First-principles data

K3NaN4Br2 (Cm, no. 8) by PBEsol -> incompressibility 18 GPa
Na3AgI3Br (Pm-3m, no. 221) by SevenNet-0 (machine-learned potential) -> incompressibility 19 GPa